DFT results

| Crystal | Method | Result |
|---|---|---|
| cubic AgCl(110)/rhombohedral CaSnO3(10-14) junction, fit 3 | r2SCAN+rVV10 with HSE06 band edges | valence band offset of AgCl with respect to CaSnO3 1.06 eV; conduction band offset of AgCl with respect to CaSnO3 -1.39 eV |
| GaAs/Al0.6875Ga0.3125As0.75P0.25 heterostructure, coherently strained to (110)-oriented GaAs0.125P0.875 | HSE06 + SOC | conduction band offset of Al0.6875Ga0.3125As0.75P0.25 with respect to GaAs -0.231 eV; valence band offset of GaAs with respect to Al0.6875Ga0.3125As0.75P0.25 0.563 eV; calculated Eg(GaAs) 1.23 eV; calculated Eg(Al0.6875Ga0.3125As0.75P0.25) 1.56 eV |